When hexagonal BeNaAgF4 (P63, No. 173) is calculated with SevenNet-0 (machine-learned potential) (remark: without LO-TO splitting), the highest-frequency Γ mode without LO–TO splitting is 838 cm-1.

When monoclinic ordered In0.25Ga0.75Se (Cm, No. 8) (+1.6% biaxial strain in the (100) plane) is calculated with r2SCAN+D3(BJ), the volume is 26 Å3/atom.

When tetragonal Al3Co (P4/mmm, No. 123) is calculated with r2SCAN, the density of electronic states g(E) within roughly 0.2 eV on either side of the Fermi level is 0.404 states/eV per atom.

When orthorhombic PtCoB (Ima2, No. 46) is calculated with PBEsol, the volume is 10 Å3/atom.

We ran PBEsol on rhombohedral ordered Cd0.5Zn0.5Te0.5Se0.5 (R3m, No. 160) (+1.2% shear strain between [1-100] and [0001]) and found that its direction-averaged hole mass mh (harmonic mean) is 0.158 m_e, its total energy per atom referenced to zero strain is 0.203 meV atom⁻¹ and its shear stress τ is 0.196 GPa.

We ran HSE06@PBE on rhombohedral ordered ZnGa1.5Al0.5O4 (R-3m, No. 166) (-0.75% biaxial strain in the (0001) plane) and found that its calculated min. direct gap is 4.832 eV.

We ran PBE on TaVCSi (R3m) (+0.75% biaxial strain in the (0001) plane) and found that its length of lattice vector a is 3.063 Å, its lattice parameter c is 19.33 Å, its volumetric mass density is 8.627 g/cm^3, its average distance from each atom to its closest neighbor is 2.233 Å, its smallest first-neighbour distance of silicon is 2.676 Å and its maximum distance from Si to its first-shell neighbors is 3.063 Å.

We ran PBE on hexagonal Al2NbCs3C3 (P-62m, No. 189) and found that its calculated band-gap energy is 0.0 eV.

We ran LDA on tetragonal WHfO5 (I4mm, No. 107) and found that its volumetric mass density is 5.617 g/cm^3, its average distance from each atom to its closest neighbor is 1.843 Å, its length of lattice vector a is 5.227 Å, its lattice parameter c is 9.571 Å and its average distance from the Hf site to its 5 nearest neighbors is 1.992 Å.

When monoclinic Ge2SiN4 (Cc, No. 9) (-2% uniaxial strain along [010]) is calculated with r2SCAN, the maximum distance from N to its first-shell neighbors is 1.873 Å.

When orthorhombic Co2Mn2ZrCa (Imm2, No. 44) (+2% biaxial strain in the (001) plane) is calculated with LDA, the magnetic moment is 0.7 Bohr magnetons per atom.

When HfPtS2Te2 (Cm) is calculated with PET-MAD-S 1.6 (machine-learned potential), the bulk modulus is 36 GPa.

When orthorhombic Ru3CoNb2Ti2 (Fmmm, No. 69) (-1.5% biaxial strain in the (100) plane) is calculated with PBEsol (remark: doubtful), the density of electronic states g(E) within roughly 0.2 eV on either side of the Fermi level is 1.117 states/eV per atom, the total energy per atom referenced to zero strain is 4.506 meV atom⁻¹ and the mean biaxial stress (tension positive) is -2.827 GPa.

When orthorhombic yttrium monoaluminate (Imma, No. 74) is calculated with MACE-MPA-0 (machine-learned potential), the formation enthalpy is -3.4 eV per atom. When YAlO3 (perovskite, Pnma) is measured, the formation enthalpy is -1813.4 kJ/mol (298 K).

When trigonal CrMo2WN4 (P3m1, No. 156) is calculated with LDA (VWN) (remark: doubtful), the density of electronic states g(E) within roughly 0.2 eV on either side of the Fermi level is 0.498 states/eV per atom.

When trigonal Sn3S4Se2 (P3m1, No. 156) is calculated with rev-vdW-DF2, the volumetric mass density is 4.918 g/cm^3, the average distance from each atom to its closest neighbor is 2.635 Å, the length of lattice vector a is 3.746 Å, the lattice parameter c is 17.85 Å and the average distance from the Sn site to its 6 nearest neighbors is 2.645 Å.

When hcp Ir (P63/mmc) is calculated with PET-OMAD-S (machine-learned potential), the ΔE vs. FCC is 76.10 meV atom⁻¹.

When monoclinic ordered Sn0.25Si0.75S2 (C2, No. 5) (+1.8% shear strain between [010] and [001]) is calculated with PW91 (remark: doubtful), the direction-averaged hole mass mh (harmonic mean) is 1.525 m_e.

When CuAu-ordered InGaSb2 (P-4m2) is calculated with PBEsol, the volume is 31 Å3/atom.

We ran PBE on tetragonal InSc2YN4 (I-4m2, No. 119) and found that its minimum optical phonon frequency ω_min at the Γ point (imaginary modes negative) is 131.4 cm-1.

When rhombohedral MoV3O6 (R3, No. 146) (+2.4% biaxial strain in the (0001) plane, other dimensions held) is calculated with r2SCAN (remark: doubtful: the cells may be in different spin or electronic states, so their differences needn't come from the stated change), the density of electronic states g(E) within roughly 0.2 eV on either side of the Fermi level is 0.700 states/eV per atom, the spin polarisation in the vicinity of the Fermi level is 35.80 %, the largest on-site spin moment is 1.924 Bohr magnetons and the total energy per atom referenced to zero strain is 76.52 meV atom⁻¹.

When trigonal MoVTe2 (P-3m1, No. 164) is calculated with MACE-MPA-0 (machine-learned potential), the formation enthalpy is 0.1 eV per atom.

When trigonal Sn6S (P-31c, No. 163) is calculated with rev-vdW-DF2, the volume is 26 Å3/atom.

We ran PET-OMat-S (machine-learned potential) on orthorhombic IrPdGeSi (Pmn21, No. 31) and found that its bulk modulus is 168 GPa.

When orthorhombic ordered Sn0.4Ge0.3Si0.3 (Imm2, No. 44) (-0.75% uniaxial strain along [001]) is calculated with PBE (remark: doubtful), the density of electronic states g(E) within roughly 0.2 eV on either side of the Fermi level is 0.076 states/eV per atom.

When monoclinic ordered Sn0.5Si0.5O2 (P21/c, No. 14) (+1% uniaxial strain along [100]) is calculated with PET-OMAD-S (machine-learned potential), the volume is 10 Å3/atom.

We ran PET-MAD-S 1.6 (machine-learned potential) on rhombohedral WTaC2 (R-3m, No. 166) (+3.38% shear strain between [11-20] and [0001]) and found that its total energy per atom referenced to zero strain is 8.288 meV atom⁻¹ and its shear stress τ is 7.393 GPa.

When orthorhombic ordered GeZr0.5Ti0.5O3 (Pmm2, No. 25) is calculated with PBE, the volume is 14 Å3/atom.

We ran LDA on trigonal Pb3S2Se (P31m, No. 157) and found that its calculated band-gap energy is 1.0 eV.

We ran PBE on rhombohedral ordered ZnIn0.5Al1.5O4 (R-3m, No. 166) and found that its electron band mass is 0.31 m_e.

We ran LDA on tetragonal MnMg3Te4 (P-4m2, No. 115) and found that its largest on-site spin moment is 4.280 Bohr magnetons.

We ran LDA on rhombohedral GaSc3O6 (R3, No. 146) and found that its volume is 11 Å3/atom.